Calculated properties

[r2SCAN+rVV10] amorphous Si3N4 with 4.3 NH2 and 4.3 NH per nm², reaction SiMe2Cl2 → SiC2H6Cl* + Cl* (SiMe2Cl2 = dichlorodimethylsilane), 1.16 nm² cell (remark: not checked against measurements; its edge-sharing tetrahedra may be unusually reactive; one patch of a glass that a learned potential made; the slab has a lower form): reaction energy (from the separated reactants to the adsorbed products) = -0.83 eV